Relaxed structures from a DFT study of H2 adsorbed on Si-terminated C54-TiSi2(111) precovered with 10.3 Cl per nm²

They can include metastable forms and reference structures, such as a clean host or a free molecule. Learned potentials proposed many of the starting structures, and made any amorphous part.

A slab (Cl14H2Si48Ti24), relaxed in rev-vdW-DF2 with the first 30 atoms held:
88
Lattice="11.8869 0 0 -3.2621 11.4608 0 0 0 25" pbc="T T F"
Si 0.07 2.651 6
Si 6.014 2.651 6
Si 2.945 6.471 6
Si 8.889 6.471 6
Si -0.123 10.292 6
Si 5.82 10.292 6
Si 3.042 1.896 6.934
Si 8.986 1.896 6.934
Si -0.026 5.716 6.934
Si 5.917 5.716 6.934
Si 2.849 9.536 6.934
Si 8.792 9.536 6.934
Ti 5.072 0.384 7.256
Ti 11.016 0.384 7.256
Ti 2.004 4.204 7.256
Ti 7.947 4.204 7.256
Ti -1.065 8.024 7.256
Ti 4.879 8.024 7.256
Ti -0.968 3.448 8.19
Ti 4.975 3.448 8.19
Ti 1.907 7.269 8.19
Ti 7.85 7.269 8.19
Ti -1.162 11.089 8.19
Ti 4.782 11.089 8.19
Si 1.062 1.936 8.512
Si 7.005 1.936 8.512
Si 3.937 5.757 8.512
Si 9.88 5.757 8.512
Si 0.868 9.577 8.512
Si 6.812 9.577 8.512
Si 3.945 1.157 9.434
Si 9.976 1.214 9.389
Si 6.91 5.029 9.44
Si 0.896 5.067 9.393
Si -2.153 8.855 9.419
Si 3.773 8.849 9.467
Si 2.805 3.546 9.629
Si 8.89 3.46 9.711
Si -0.187 7.306 9.668
Si 5.781 7.273 9.662
Si 2.727 11.14 9.738
Si 8.641 11.091 9.653
Si -0.006 2.705 10.57
Si -0.218 10.276 10.6
Si 6.108 2.76 10.722
Si 2.818 6.499 10.686
Si 8.84 6.529 10.653
Si 5.743 10.336 10.688
Ti 8.031 1.225 10.982
Ti -1.082 4.964 11.007
Ti 4.882 5.028 11.031
Ti 7.695 8.752 10.961
Ti 1.946 1.093 11.165
Ti 1.883 8.869 11.326
Si 3.943 2.696 11.629
Ti 4.745 8.004 11.835
Ti 10.899 0.372 11.868
Ti -1.221 7.997 11.917
Si -2.31 10.236 11.946
Ti 4.916 0.293 12.008
Ti 7.934 4.189 11.983
Si 6.83 6.404 11.968
Ti 1.901 4.163 12.062
Si 0.756 6.472 12.07
Si 9.989 2.692 12.186
Si 3.947 10.527 12.221
Si 0.34 2.363 13.118
Si 9.667 5.538 13.323
Si 0.266 9.59 13.259
Cl 2.832 0.369 13.445
Si 7.547 1.63 13.4
Si 4.633 4.946 13.437
Cl 6.695 8.154 13.379
Cl 3.094 8.144 13.507
Cl 1.394 5.66 14.019
Cl 9.665 7.583 14.14
Cl 7.161 11.07 14.212
Cl 5.594 0.924 14.33
Si 5 11.079 14.318
Cl 3.433 3.378 14.353
Cl 7.345 3.52 14.446
Cl 10.342 4.721 15.143
Cl 0.543 2.001 15.209
Cl 5.091 5.925 15.223
Cl 0.578 9.387 15.318
Cl 4.638 10.222 16.165
H -2.683 10.453 16.606
H -2.574 9.714 16.69

A slab (Cl14H2Si48Ti24), relaxed in rev-vdW-DF2 with the first 30 atoms held:
88
Lattice="11.8869 0 0 -3.2621 11.4608 0 0 0 25" pbc="T T F"
Si 0.07 2.651 6
Si 6.014 2.651 6
Si 2.945 6.471 6
Si 8.889 6.471 6
Si -0.123 10.292 6
Si 5.82 10.292 6
Si 3.042 1.896 6.934
Si 8.986 1.896 6.934
Si -0.026 5.716 6.934
Si 5.917 5.716 6.934
Si 2.849 9.536 6.934
Si 8.792 9.536 6.934
Ti 5.072 0.384 7.256
Ti 11.016 0.384 7.256
Ti 2.004 4.204 7.256
Ti 7.947 4.204 7.256
Ti -1.065 8.024 7.256
Ti 4.879 8.024 7.256
Ti -0.968 3.448 8.19
Ti 4.975 3.448 8.19
Ti 1.907 7.269 8.19
Ti 7.85 7.269 8.19
Ti -1.162 11.089 8.19
Ti 4.782 11.089 8.19
Si 1.062 1.936 8.512
Si 7.005 1.936 8.512
Si 3.937 5.757 8.512
Si 9.88 5.757 8.512
Si 0.868 9.577 8.512
Si 6.812 9.577 8.512
Si 9.96 1.212 9.388
Si 0.932 5.03 9.397
Si -2.135 8.858 9.43
Si 3.979 1.206 9.465
Si 6.887 5.004 9.462
Si 3.779 8.851 9.466
Si 8.639 11.099 9.647
Si 2.897 3.478 9.68
Si 8.879 3.455 9.718
Si -0.195 7.282 9.658
Si 5.785 7.266 9.675
Si 2.719 11.134 9.735
Si -0.043 2.658 10.551
Si -0.206 10.318 10.595
Si 2.83 6.518 10.667
Si 8.832 6.518 10.659
Si 5.758 10.349 10.669
Si 5.987 2.749 10.845
Ti 7.995 1.232 10.969
Ti -1.067 4.949 11.016
Ti 7.7 8.75 10.958
Ti 4.844 5.059 11.09
Ti 1.996 1.164 11.214
Ti 1.889 8.902 11.316
Ti 4.738 8 11.847
Ti 10.907 0.372 11.876
Ti 1.758 4.188 11.856
Si 0.734 6.533 11.929
Ti -1.239 8.012 11.922
Si -2.299 10.262 11.921
Ti 4.94 0.309 12.031
Ti 7.957 4.187 11.997
Si 6.828 6.383 11.992
Si 3.916 2.828 12.059
Si 9.979 2.669 12.185
Si 3.984 10.527 12.209
Si 0.348 2.412 13.107
Si 9.669 5.564 13.334
Si 0.26 9.587 13.261
Si 7.62 1.597 13.404
Cl 6.686 8.154 13.378
Cl 2.86 0.356 13.485
Cl 3.053 8.144 13.504
Si 4.229 5.16 13.607
Cl 2.01 5.27 14.116
Cl 9.636 7.611 14.133
Cl 7.251 11.063 14.209
Si 5.074 11.046 14.313
Cl 5.718 0.611 14.402
Cl 7.403 3.474 14.448
Cl 4.167 3.156 14.534
Cl -1.332 4.805 15.087
Cl 0.646 2.061 15.177
Cl 5.006 6.093 15.332
Cl 0.547 9.331 15.32
Cl 4.779 10.156 16.157
H -2.282 9.829 16.669
H 8.936 10.154 16.786

A slab (Cl14H2Si48Ti24), relaxed in rev-vdW-DF2 with the first 30 atoms held:
88
Lattice="11.8869 0 0 -3.2621 11.4608 0 0 0 25" pbc="T T F"
Si 0.07 2.651 6
Si 6.014 2.651 6
Si 2.945 6.471 6
Si 8.889 6.471 6
Si -0.123 10.292 6
Si 5.82 10.292 6
Si 3.042 1.896 6.934
Si 8.986 1.896 6.934
Si -0.026 5.716 6.934
Si 5.917 5.716 6.934
Si 2.849 9.536 6.934
Si 8.792 9.536 6.934
Ti 5.072 0.384 7.256
Ti 11.016 0.384 7.256
Ti 2.004 4.204 7.256
Ti 7.947 4.204 7.256
Ti -1.065 8.024 7.256
Ti 4.879 8.024 7.256
Ti -0.968 3.448 8.19
Ti 4.975 3.448 8.19
Ti 1.907 7.269 8.19
Ti 7.85 7.269 8.19
Ti -1.162 11.089 8.19
Ti 4.782 11.089 8.19
Si 1.062 1.936 8.512
Si 7.005 1.936 8.512
Si 3.937 5.757 8.512
Si 9.88 5.757 8.512
Si 0.868 9.577 8.512
Si 6.812 9.577 8.512
Si 3.937 1.221 9.442
Si 9.947 1.198 9.431
Si 0.938 5.044 9.396
Si 6.898 5.022 9.441
Si -2.147 8.834 9.417
Si 3.816 8.843 9.434
Si 2.876 3.517 9.681
Si 8.912 3.451 9.728
Si -0.165 7.277 9.651
Si 5.776 7.267 9.698
Si 2.659 11.133 9.668
Si 8.629 11.092 9.688
Si 0.008 2.693 10.573
Si 6.082 2.801 10.629
Si 8.838 6.492 10.646
Si -0.277 10.295 10.556
Si 2.89 6.545 10.726
Si 5.742 10.325 10.695
Ti 7.703 8.731 10.948
Ti -1.021 4.997 10.997
Ti 1.773 8.843 11.007
Ti 7.969 1.172 11.086
Ti 4.862 4.999 11.07
Ti 1.997 1.125 11.211
Ti 10.932 0.387 11.943
Si 4.038 2.707 11.892
Si 6.823 6.354 11.936
Ti -1.225 7.958 11.883
Ti 4.782 8.079 11.934
Ti 4.825 0.281 12.028
Ti 1.915 4.194 11.999
Ti 7.959 4.163 11.957
Si 3.658 10.356 11.989
Si 0.838 6.555 12.051
Si -2.325 10.192 12.07
Si 10.113 2.823 12.268
H 3.206 7.69 12.995
Si 6.627 1.774 13.095
Si 0.47 2.402 13.149
Si 0.387 9.428 13.147
Si 9.642 5.494 13.324
Cl 6.87 8.036 13.332
H 3.79 7.319 13.432
Cl 2.85 0.298 13.486
Si 9.009 0.991 13.453
Si 4.648 4.962 13.527
Cl 1.556 5.746 13.992
Cl 4.529 9.796 13.965
Cl 8.42 10.691 14.015
Cl -2.127 7.534 14.148
Cl 6.968 3.56 14.293
Cl 5.714 0.574 14.632
Cl 3.596 3.371 14.567
Cl 10.297 4.657 15.142
Cl 0.644 2.15 15.24
Cl 0.889 9.135 15.155
Cl 5.05 6.08 15.269
Cl 9.072 1.19 15.508

A slab (Cl14H2Si48Ti24), relaxed in rev-vdW-DF2 with the first 30 atoms held:
88
Lattice="11.8869 0 0 -3.2621 11.4608 0 0 0 25" pbc="T T F"
Si 0.07 2.651 6
Si 6.014 2.651 6
Si 2.945 6.471 6
Si 8.889 6.471 6
Si -0.123 10.292 6
Si 5.82 10.292 6
Si 3.042 1.896 6.934
Si 8.986 1.896 6.934
Si -0.026 5.716 6.934
Si 5.917 5.716 6.934
Si 2.849 9.536 6.934
Si 8.792 9.536 6.934
Ti 5.072 0.384 7.256
Ti 11.016 0.384 7.256
Ti 2.004 4.204 7.256
Ti 7.947 4.204 7.256
Ti -1.065 8.024 7.256
Ti 4.879 8.024 7.256
Ti -0.968 3.448 8.19
Ti 4.975 3.448 8.19
Ti 1.907 7.269 8.19
Ti 7.85 7.269 8.19
Ti -1.162 11.089 8.19
Ti 4.782 11.089 8.19
Si 1.062 1.936 8.512
Si 7.005 1.936 8.512
Si 3.937 5.757 8.512
Si 9.88 5.757 8.512
Si 0.868 9.577 8.512
Si 6.812 9.577 8.512
Si 3.941 1.236 9.446
Si 9.943 1.187 9.429
Si 0.965 5.017 9.408
Si 6.893 5.01 9.438
Si -2.135 8.83 9.423
Si 3.8 8.833 9.434
Si 8.908 3.437 9.713
Si 2.933 3.494 9.706
Si -0.158 7.248 9.651
Si 5.773 7.273 9.719
Si 2.648 11.147 9.662
Si 8.636 11.091 9.683
Si -0.015 2.67 10.559
Si 8.847 6.487 10.645
Si -0.273 10.312 10.552
Si 5.993 2.738 10.687
Si 5.788 10.334 10.713
Si 2.909 6.574 10.819
Ti -1.025 4.976 10.975
Ti 4.852 5.001 11.036
Ti 7.715 8.72 10.957
Ti 1.744 8.835 11.016
Ti 7.979 1.182 11.1
Ti 2.002 1.14 11.21
Ti 10.941 0.368 11.945
Ti 1.848 4.176 11.908
Ti 7.97 4.155 11.929
Si 6.834 6.33 11.949
Ti -1.202 7.969 11.873
Si 3.64 10.335 11.859
Ti 4.842 0.34 12.031
Si 3.981 2.767 12.034
Ti 4.845 8.087 12.003
Si 0.824 6.528 12.06
Si -2.316 10.188 12.082
Si 10.066 2.746 12.228
Si 0.44 2.383 13.11
Si 0.371 9.483 13.15
Si 6.76 1.772 13.151
Si 9.67 5.48 13.297
Cl 6.949 8.048 13.341
Si 4.254 5.148 13.399
Cl 2.869 0.286 13.498
Si 8.958 0.576 13.499
Cl 1.431 5.516 13.982
Cl -2.072 7.511 14.142
Cl 4.742 10.028 14.089
Cl 8.505 10.702 14.052
Cl 7.122 3.566 14.25
Cl 4.074 7.122 14.308
Cl 5.695 0.643 14.63
Cl 10.283 4.622 15.122
Cl 0.916 9.158 15.144
Cl 0.817 2.261 15.183
Cl 4.101 4.052 15.178
Cl 9.21 1.201 15.472
H 6.826 6.341 16.237
H 7.548 6.145 16.306

A slab (Cl14H2Si48Ti24), relaxed in rev-vdW-DF2 with the first 30 atoms held:
88
Lattice="11.8869 0 0 -3.2621 11.4608 0 0 0 25" pbc="T T F"
Si 0.07 2.651 6
Si 6.014 2.651 6
Si 2.945 6.471 6
Si 8.889 6.471 6
Si -0.123 10.292 6
Si 5.82 10.292 6
Si 3.042 1.896 6.934
Si 8.986 1.896 6.934
Si -0.026 5.716 6.934
Si 5.917 5.716 6.934
Si 2.849 9.536 6.934
Si 8.792 9.536 6.934
Ti 5.072 0.384 7.256
Ti 11.016 0.384 7.256
Ti 2.004 4.204 7.256
Ti 7.947 4.204 7.256
Ti -1.065 8.024 7.256
Ti 4.879 8.024 7.256
Ti -0.968 3.448 8.19
Ti 4.975 3.448 8.19
Ti 1.907 7.269 8.19
Ti 7.85 7.269 8.19
Ti -1.162 11.089 8.19
Ti 4.782 11.089 8.19
Si 1.062 1.936 8.512
Si 7.005 1.936 8.512
Si 3.937 5.757 8.512
Si 9.88 5.757 8.512
Si 0.868 9.577 8.512
Si 6.812 9.577 8.512
Si 3.993 1.212 9.437
Si 0.931 5.035 9.398
Si 6.84 5.027 9.447
Si -2.093 8.834 9.441
Si 3.83 8.85 9.433
Si 9.893 1.221 9.478
Si 2.901 3.491 9.697
Si 8.835 3.535 9.697
Si -0.122 7.251 9.705
Si 5.821 7.272 9.681
Si 2.716 11.088 9.714
Si 8.623 11.095 9.7
Si 0.044 2.74 10.535
Si 2.843 6.507 10.55
Si 5.945 2.671 10.596
Si -0.2 10.347 10.621
Si 8.865 6.494 10.747
Si 5.66 10.276 10.692
Ti 1.978 1.155 11.023
Ti 1.783 8.804 11.024
Ti 7.766 8.829 10.956
Ti -0.957 5.009 11.144
Ti 4.887 4.986 11.185
Ti 7.976 1.167 11.339
Ti 4.706 7.985 11.807
Ti 4.893 0.373 11.919
Ti -1.129 7.991 11.897
Ti 10.914 0.353 11.995
Si 9.941 2.783 11.964
Ti 1.934 4.166 11.995
Ti 7.797 4.167 12.008
Si 6.847 6.653 12.039
Si 3.899 2.644 12.113
Si -2.203 10.248 12.096
Si 0.982 6.52 12.191
Si 3.558 10.223 12.422
Si 0.111 2.648 13.148
H 3.343 7.787 13.057
Si 3.293 6.201 13.198
Si 6.77 8.771 13.244
Si 6.381 2.001 13.281
Si 0.509 9.408 13.271
H 5.203 8.742 13.382
Cl 9.119 0.432 13.531
Cl 5.81 4.296 13.467
Si -1.35 5.534 13.613
Cl 3.587 0.041 13.961
Cl 9.726 7.525 14.113
Cl -2.844 11.029 14.052
Cl 2.926 3.205 14.156
Cl 8.768 4.477 14.418
Cl 3.559 10.186 14.565
Cl -0.169 2.37 15.23
Cl -0.054 5.508 15.245
Cl 0.862 8.667 15.186
Cl 3.664 6.217 15.255
Cl 6.934 8.754 15.311
Cl 6.604 1.933 15.354

A slab (Cl14H2Si48Ti24), relaxed in rev-vdW-DF2 with the first 30 atoms held:
88
Lattice="11.8869 0 0 -3.2621 11.4608 0 0 0 22.5" pbc="T T F"
Si 0.07 2.651 6
Si 6.014 2.651 6
Si 2.945 6.471 6
Si 8.889 6.471 6
Si -0.123 10.292 6
Si 5.82 10.292 6
Si 3.042 1.896 6.934
Si 8.986 1.896 6.934
Si -0.026 5.716 6.934
Si 5.917 5.716 6.934
Si 2.849 9.536 6.934
Si 8.792 9.536 6.934
Ti 5.072 0.384 7.256
Ti 11.016 0.384 7.256
Ti 2.004 4.204 7.256
Ti 7.947 4.204 7.256
Ti -1.065 8.024 7.256
Ti 4.879 8.024 7.256
Ti -0.968 3.448 8.19
Ti 4.975 3.448 8.19
Ti 1.907 7.269 8.19
Ti 7.85 7.269 8.19
Ti -1.162 11.089 8.19
Ti 4.782 11.089 8.19
Si 1.062 1.936 8.512
Si 7.005 1.936 8.512
Si 3.937 5.757 8.512
Si 9.88 5.757 8.512
Si 0.868 9.577 8.512
Si 6.812 9.577 8.512
Si 3.931 1.23 9.444
Si 9.957 1.211 9.407
Si 0.947 5.024 9.399
Si 6.88 5.005 9.448
Si -2.13 8.858 9.428
Si 3.758 8.807 9.453
Si -0.186 7.268 9.648
Si 2.616 11.165 9.647
Si 2.918 3.5 9.681
Si 8.892 3.455 9.72
Si 5.787 7.263 9.687
Si 8.639 11.107 9.698
Si -0.023 2.663 10.565
Si 8.83 6.506 10.644
Si -0.245 10.304 10.572
Si 6.036 2.744 10.745
Si 2.848 6.476 10.681
Si 5.854 10.358 10.678
Ti -1.055 4.962 10.966
Ti 7.719 8.732 10.952
Ti 8.098 1.229 11.107
Ti 4.858 5.026 11.111
Ti 2.013 1.156 11.225
Ti 1.783 8.813 11.242
Si 3.739 10.451 11.73
Ti 4.715 8.008 11.849
Ti 1.811 4.183 11.86
Si 0.731 6.488 11.921
Ti -1.255 7.992 11.893
Ti 4.904 0.364 12.024
Ti 10.908 0.388 11.966
Si 3.956 2.793 11.975
Ti 7.97 4.171 11.982
Si 6.822 6.387 11.973
Si -2.335 10.224 12.105
Si 10.088 2.773 12.241
Si 6.716 1.885 13.11
Si 0.438 2.414 13.142
Si 0.2 9.569 13.234
Si 9.715 5.545 13.291
Cl 6.705 8.159 13.324
Cl 2.989 8.125 13.437
Cl 2.96 0.357 13.557
Si 8.846 0.715 13.687
Si 4.29 4.971 13.766
Cl 2.044 5.23 14.103
Cl 9.605 7.575 14.093
Cl 8.462 10.734 14.065
Cl 7.156 3.706 14.259
H 5.563 0.154 14.382
H 2.242 10.86 14.508
Cl 4.91 10.384 14.604
Cl 4.141 3.147 14.924
Cl -1.276 4.845 15.052
Cl 0.812 2.2 15.2
Cl 4.971 6.199 15.345
Cl 0.449 9.198 15.286
Cl 9.371 1.703 15.445

A slab (Cl14Si48Ti24), relaxed in rev-vdW-DF2 with the first 30 atoms held:
86
Lattice="11.8869 0 0 -3.2621 11.4608 0 0 0 25" pbc="T T F"
Si 0.07 2.651 6
Si 6.014 2.651 6
Si 2.945 6.471 6
Si 8.889 6.471 6
Si -0.123 10.292 6
Si 5.82 10.292 6
Si 3.042 1.896 6.934
Si 8.986 1.896 6.934
Si -0.026 5.716 6.934
Si 5.917 5.716 6.934
Si 2.849 9.536 6.934
Si 8.792 9.536 6.934
Ti 5.072 0.384 7.256
Ti 11.016 0.384 7.256
Ti 2.004 4.204 7.256
Ti 7.947 4.204 7.256
Ti -1.065 8.024 7.256
Ti 4.879 8.024 7.256
Ti -0.968 3.448 8.19
Ti 4.975 3.448 8.19
Ti 1.907 7.269 8.19
Ti 7.85 7.269 8.19
Ti -1.162 11.089 8.19
Ti 4.782 11.089 8.19
Si 1.062 1.936 8.512
Si 7.005 1.936 8.512
Si 3.937 5.757 8.512
Si 9.88 5.757 8.512
Si 0.868 9.577 8.512
Si 6.812 9.577 8.512
Si 3.94 1.236 9.446
Si 9.942 1.187 9.429
Si 0.965 5.017 9.407
Si 6.894 5.011 9.438
Si -2.135 8.831 9.423
Si 3.799 8.834 9.434
Si 8.908 3.437 9.712
Si 2.932 3.494 9.705
Si -0.159 7.248 9.651
Si 5.772 7.274 9.718
Si 2.648 11.147 9.662
Si 8.636 11.091 9.683
Si -0.014 2.67 10.559
Si 8.848 6.488 10.645
Si -0.273 10.312 10.552
Si 5.995 2.739 10.686
Si 5.789 10.334 10.714
Si 2.91 6.575 10.82
Ti -1.024 4.976 10.974
Ti 4.852 5 11.034
Ti 7.715 8.72 10.958
Ti 1.745 8.835 11.015
Ti 7.98 1.183 11.101
Ti 2.002 1.14 11.211
Ti 10.942 0.369 11.945
Ti 1.848 4.176 11.908
Ti 7.97 4.156 11.929
Si 6.833 6.33 11.946
Ti -1.201 7.97 11.873
Si 3.64 10.336 11.86
Ti 4.843 0.34 12.031
Si 3.982 2.766 12.031
Ti 4.846 8.088 12.004
Si 0.824 6.528 12.06
Si -2.316 10.188 12.082
Si 10.067 2.747 12.228
Si 0.441 2.383 13.111
Si 0.372 9.483 13.15
Si 6.76 1.776 13.151
Si 9.673 5.48 13.298
Cl 6.948 8.043 13.347
Si 4.252 5.15 13.396
Cl 2.869 0.285 13.498
Si 8.958 0.577 13.498
Cl 1.427 5.518 13.982
Cl -2.069 7.511 14.143
Cl 4.739 10.028 14.086
Cl 8.504 10.702 14.051
Cl 7.125 3.571 14.252
Cl 4.074 7.121 14.308
Cl 5.696 0.647 14.631
Cl 10.282 4.62 15.121
Cl 0.918 9.16 15.144
Cl 0.816 2.26 15.184
Cl 4.098 4.048 15.171
Cl 9.209 1.198 15.472
